[r2SCAN] Y4RuZn (#15): nearest neighbours (Y–Ru) = 2.73 Å, nearest neighbours (Y–Zn) = 3.05 Å
[r2SCAN+rVV10] C6H15BrN2O4 (#4): bulk modulus = 15 GPa
[r2SCAN] AuGeTe (#29): reflectance (450 nm) = 55 %, reflectance (550 nm) = 55 %, reflectance (633 nm) = 59 %, reflectance (650 nm) = 59 %
[r2SCAN] Ni3PS (#11): absorption of a small sphere in water (400 to 700 nm) = 26 μm²/μm³, absorption of a small sphere in water (700 to 1350 nm) = 7.0 μm²/μm³